| crystal | case | method | remark | result |
|---|---|---|---|---|
| gaseous MoH(GeH3)(CO)5 | - | ωB97X-D3(BJ) | a species has a lower, rearranged form | dipole moment 1.11 D |
| gaseous Mo((CH3)3CNH)(N(CH3)2)3 | - | ωB97X-D3(BJ) | - | dipole moment 0.17 D |
| gaseous Si(NH2)3(OC(CH3)(CHC(O)(CH3))) | - | ωB97X-D3(BJ) | - | dipole moment 2.13 D |
| gaseous Hf(CH2SiH2CH2SiH2(cyclo[CHCHCHCHCH]))CpCl2 | - | ωB97X-D3(BJ) | - | dipole moment 2.68 D |
| gaseous Bi2Br6, the dimer of BiBr3 | from the C2/m structure with 2 formula units per primitive unit cell | rev-vdW-DF2 | - | dipole moment 2.60 D; lowest harmonic wavenumber 13 cm-1 |
| gaseous Ti(GeH2Cl)Cl3 | - | ωB97X-D3(BJ) | - | dipole moment 3.23 D |
| gaseous Sr2(C9H19N4)4 (C9H19N4 has SMILES CC(=CC(C)=NN(C)C)[N-]N(C)C) | from the P21/c structure with 2 formula units per primitive unit cell | rev-vdW-DF2 | - | dipole moment 0.00 D; mean Sr-N bond length 2.631 Å; mean Sr-C bond length 3.131 Å |
| gaseous AlCl2(iPr-amd) | name: dichloro(N,N'-diisopropylacetamidinato)aluminium | ωB97M-V without VV10//ωB97X-D3(BJ) | - | dipole moment 6.40 D |